First-principles data

the reaction CHCHCHC* → CHCHC* + CH* on Al-terminated RuAl(100) by harmonic transition-state theory on optB88-vdW//rev-vdW-DF2 (remark: the same calculation in rev-vdW-DF2 missed its lab check on barriers) → log10 of the forward rate constant in s⁻¹ (200 °C) -0.9, log10 of the forward rate constant in s⁻¹ (300 °C) 1.5, log10 of the forward rate constant in s⁻¹ (400 °C) 3.2, log10 of the backward rate constant in s⁻¹ (300 °C, per site at unit coverages) 5.7
loss of one Cl atom from adsorbed RhCl(PF3)2 to the Rh(111) surface, leaving Rh(PF3)2* and Cl*, at a hydrogen precoverage of 5.1 atoms per nm², supercell area of 1.57 nm² by harmonic transition-state theory on RPBE//rev-vdW-DF2 (remark: it may split as it lands; may be too fast, as any rise to the separated fragments isn't counted) → log10 of the forward rate constant in s⁻¹ (200 °C) 13.0, log10 of the forward rate constant in s⁻¹ (300 °C) 13.1, log10 of the forward rate constant in s⁻¹ (400 °C) 13.1
reaction Ti(CH3CH(CH3)O)3(CH3C(CH3)O)* → Ti(CH3CH(CH3)O)3* + CH3C(CH3)O* on Si-terminated C49-TiSi2(021) (axes a < c < b) by harmonic transition-state theory on optB88-vdW//rev-vdW-DF2 (remark: the same calculation in rev-vdW-DF2 missed its lab check on barriers; the barrier may be too low, as DFT didn't follow the whole path) → log10 of the forward rate constant in s⁻¹ (200 °C) -2.7, log10 of the forward rate constant in s⁻¹ (300 °C) -0.2, log10 of the forward rate constant in s⁻¹ (400 °C) 1.6
CHCHCHCHCCHC* → CHCCHCHCCHC* + H* on Ru(10-11) by harmonic transition-state theory on r²SCAN+rVV10//rev-vdW-DF2 (remark: the same calculation in rev-vdW-DF2 missed its lab check on barriers; close to its periodic image, so may depend on the cell's size) → log10 of the forward rate constant in s⁻¹ (200 °C) 11.0, log10 of the forward rate constant in s⁻¹ (300 °C) 11.4, log10 of the forward rate constant in s⁻¹ (400 °C) 11.6, log10 of the backward rate constant in s⁻¹ (300 °C, per site at unit coverages) 5.4
reaction Hhfac* → hfac* + H* on Cu(111), Hhfac: hexafluoroacetylacetone (enol), hfac: hexafluoroacetylacetonate by harmonic transition-state theory on optB88-vdW//rev-vdW-DF2 (remark: the same calculation in rev-vdW-DF2 missed its lab check on barriers) → log10 of the forward rate constant in s⁻¹ (200 °C) 6.4, log10 of the forward rate constant in s⁻¹ (300 °C) 7.6, log10 of the forward rate constant in s⁻¹ (400 °C) 8.4, log10 of the backward rate constant in s⁻¹ (300 °C, per site at unit coverages) 5.8, log10 of the reaction probability per collision from the gas (300 °C) -4.3
the reaction Al(CH3)2* + TiBr4* → Al(CH3)2Br* + TiBr3* on Al-terminated γ-TiAl(110) by harmonic transition-state theory on RPBE//rev-vdW-DF2 (remark: may include the slab's own magnetism; a lower minimum lies just before the saddle) → log10 of the forward rate constant in s⁻¹ (200 °C, per site at unit coverages) 10.7, log10 of the forward rate constant in s⁻¹ (300 °C, per site at unit coverages) 10.9, log10 of the forward rate constant in s⁻¹ (400 °C, per site at unit coverages) 11.1
scission of surface-bound CHCHCH into surface-bound C2H2 and CH on the Ni/Si termination of NiSi(111) by harmonic transition-state theory on r²SCAN+rVV10//rev-vdW-DF2 (remark: the same calculation in rev-vdW-DF2 missed its lab check on barriers; a much lower path may exist) → log10 of the forward rate constant in s⁻¹ (200 °C) -3.4, log10 of the forward rate constant in s⁻¹ (300 °C) -0.6, log10 of the forward rate constant in s⁻¹ (400 °C) 1.4, log10 of the backward rate constant in s⁻¹ (300 °C, per site at unit coverages) -0.5
the reaction MoOF2* → MoOF* + F* on Mo(321) by harmonic transition-state theory on RPBE//rev-vdW-DF2 (remark: no saddle was found on the path) → log10 of the forward rate constant in s⁻¹ (200 °C) 12.2, log10 of the forward rate constant in s⁻¹ (300 °C) 12.5, log10 of the forward rate constant in s⁻¹ (400 °C) 12.7, log10 of the backward rate constant in s⁻¹ (300 °C, per site at unit coverages) 4.7
the reaction HCOOH* → HCOO* + H* on Ir(211) by harmonic transition-state theory on rev-vdW-DF2 (remark: this method missed its lab check on barriers) → log10 of the forward rate constant in s⁻¹ (200 °C) 11.6, log10 of the forward rate constant in s⁻¹ (300 °C) 11.8, log10 of the forward rate constant in s⁻¹ (400 °C) 11.9, log10 of the backward rate constant in s⁻¹ (300 °C, per site at unit coverages) 1.1, log10 of the reaction probability per collision from the gas (300 °C) 0.0
elementary step *Al(N(CH3)2)(Me-amd) → *Al(Me-amd) + *N(CH3)2 over Al/Sc-terminated Al3Sc(111), Me-amd: N,N'-dimethylacetamidinate by harmonic transition-state theory on optB88-vdW//rev-vdW-DF2 (remark: the same calculation in rev-vdW-DF2 missed its lab check on barriers) → log10 of the forward rate constant in s⁻¹ (200 °C) 0.2, log10 of the forward rate constant in s⁻¹ (300 °C) 2.4, log10 of the forward rate constant in s⁻¹ (400 °C) 4.0, log10 of the backward rate constant in s⁻¹ (300 °C, per site at unit coverages) 9.1
CH3C(O)CHC(CH2)O(ads) → CH2C(O)CHC(CH2)O(ads) + H(ads) on Si-terminated PtSi(011) (axes b < a < c) by harmonic transition-state theory on r²SCAN+rVV10//rev-vdW-DF2 (remark: the same calculation in rev-vdW-DF2 missed its lab check on barriers; the barrier may be too low, as DFT didn't follow the whole path) → log10 of the forward rate constant in s⁻¹ (200 °C) 6.2, log10 of the forward rate constant in s⁻¹ (300 °C) 7.3, log10 of the forward rate constant in s⁻¹ (400 °C) 8.0, log10 of the backward rate constant in s⁻¹ (300 °C, per site at unit coverages) 3.3
cleavage of surface-bound SiF into adsorbed F and Si atoms on the Co/Si-terminated (100) facet of CoSi by harmonic transition-state theory on optB88-vdW//rev-vdW-DF2 (remark: the same calculation in rev-vdW-DF2 missed its lab check on barriers) → log10 of the forward rate constant in s⁻¹ (200 °C) 5.9, log10 of the forward rate constant in s⁻¹ (300 °C) 7.1, log10 of the forward rate constant in s⁻¹ (400 °C) 8.0, log10 of the backward rate constant in s⁻¹ (300 °C, per site at unit coverages) 7.4